r2SCAN+rVV10 run on orthorhombic Cs2Ag2HfTe4 (C222) finished: shortest Hf–Te distance = 2.74 Å, shortest Ag–Te distance = 2.81 Å, shortest Cs–Te distance = 3.89 Å
r2SCAN meta-GGA run on tetragonal Ru4RhGa5 (P4/mmm) finished: shortest Ru–Ga distance = 2.57 Å, shortest Rh–Ga distance = 2.62 Å
r2SCAN meta-GGA run on ZrTaOs (Imma) finished: Zr 4d PDOS at EF (states/eV/Zr atom) = 0.55, Ta 5d PDOS at EF (states/eV/Ta atom) = 0.50, Os 5d PDOS at EF (states/eV/Os atom) = 0.94
r2SCAN+rVV10 run on triclinic C10H4Br4N2 (P-1) finished: number of electrons in occupied 4p states per Br atom = 5.0, bromine 4p band centre (filled states only, valence band top at zero) = -2.00 eV
r2SCAN meta-GGA run on rhombohedral Pd6Au2BP (R-3) finished: interband ε2 averaged over 800–2500 nm = 33
r2SCAN meta-GGA run on inverse Heusler Fe2CoAl finished: stiffness coefficient c11 = 194 GPa, stiffness coefficient c12 = 153 GPa, stiffness coefficient c44 = 128 GPa
r2SCAN meta-GGA run on cubic La21Mn8Sn7C12 (Fm-3m), 119Sn Mössbauer effect finished: ⟨δ⟩ relative to CaSnO3 or SnO2 = 1.86 mm/s
r2SCAN meta-GGA run on hexagonal Zr5AgSb3 (P63/mcm) finished: stiffness coefficient c11 = 222 GPa, stiffness coefficient c12 = 82.4 GPa, stiffness coefficient c13 = 59.8 GPa, stiffness coefficient c33 = 242 GPa, stiffness coefficient c44 = 50.9 GPa
r2SCAN meta-GGA run on monoclinic CoRu3As8 (P2/m) finished: avg. Bader charge (Co) = 0.19 e, avg. Bader charge (Ru) = 0.03 e, avg. Bader charge (As) = -0.04 e
r2SCAN meta-GGA run on tetragonal MoPd14Cu (P4/mmm) finished: Mo 4d PDOS at EF (states/eV/Mo atom) = 1.59, Pd 4d PDOS at EF (states/eV/Pd atom) = 0.86, Cu 3d PDOS at EF (states/eV/Cu atom) = 0.24
r2SCAN+rVV10 run on rhombohedral SnGeSe2 (R3m), 119Sn Mössbauer effect finished: isomeric shift of Sn referred to CaSnO3 or SnO2 = 3.33 mm/s, electric quadrupole splitting at the tin nucleus = 0.81 mm/s, Vzz at the Sn nucleus = -9.72 ×10²¹ V/m², ηQ(Sn) = 0.00
r2SCAN+rVV10 run on monoclinic RbLa2Br6 (C2/m) finished: E_f = -2.1 eV atom⁻¹